Computed values

r2SCAN+rVV10 predicts that a freestanding (011)-oriented nonpolar Pbcn Hf₀.₅Zr₀.₅O₂ thin film with a thickness of 5 cation layers (4.9 x 5.7 x 5.2 Å reference cell for hkl, interleaved Hf and Zr planes, uncovered surfaces) (remark: not checked against measurements; it may have no barrier to the lower form; only metastable) has a magnitude of the in-plane cation off-centering relative to the anions at the slab center of 0.051 Å and a magnitude of the out-of-plane cation–anion polar displacement at the film center of 0.014 Å.

r2SCAN+rVV10 predicts that a free-standing (112) slab of tetragonal (P42/nmc) ZrO₂ with 8 cation layers (uncapped and unpassivated, modeled in a 1×2 cell, hkl referred to a 3.6 × 3.6 × 5.2 Å unit cell) (remark: not checked against measurements; it may have no barrier to the lower form; only metastable) has a magnitude of the in-plane cation off-centering relative to the anions at the slab center of 0.035 Å and a magnitude of the out-of-plane cation–anion polar displacement at the film center of 0.004 Å.

r2SCAN+rVV10 gives a free-standing rutile (P42/mnm) SnO₂(100) slab with 2 cation layers (bare surfaces) (remark: not checked against measurements) a magnitude of the in-plane cation off-centering relative to the anions at the slab center of 0.276 Å and a magnitude of the out-of-plane cation–anion polar displacement at the film center of 0.000 Å.

r2SCAN+rVV10 predicts that I41/amd TiO₂ (anatase) as a freestanding (001) slab 3 cation layers thick (bare surfaces) (remark: not checked against measurements) has a magnitude of the in-plane cation off-centering relative to the anions at the slab center of 0.031 Å and a magnitude of the out-of-plane cation–anion polar displacement at the film center of 0.000 Å.

r2SCAN+rVV10 predicts that a free-standing (010) film of 6 cation layers cut from monoclinic (P21/c) HfO2 (at +1.5% biaxial strain, bare) (remark: not checked against measurements) has a magnitude of the in-plane cation off-centering relative to the anions at the slab center of 0.083 Å and a magnitude of the out-of-plane cation–anion polar displacement at the film center of 0.000 Å.

r2SCAN+rVV10 gives a (100)-oriented freestanding β-Ga₂O₃ (C2/m) film 3 cation layers thick (orientation given in the axes of a 12.2 × 3.0 × 5.8 Å cell, both faces clean) (remark: not checked against measurements) a magnitude of the in-plane cation off-centering relative to the anions at the slab center of 0.021 Å and a magnitude of the out-of-plane cation–anion polar displacement at the film center of 0.009 Å.

r2SCAN+rVV10 predicts that a free-standing (110) film of 3 cation layers cut from zinc blende (F-43m) ZnO (orientation given in the axes of a 4.5 × 4.5 × 4.5 Å cell, both faces clean) (remark: not checked against measurements) has a magnitude of the in-plane cation off-centering relative to the anions at the slab center of 0.126 Å and a magnitude of the out-of-plane cation–anion polar displacement at the film center of 0.000 Å.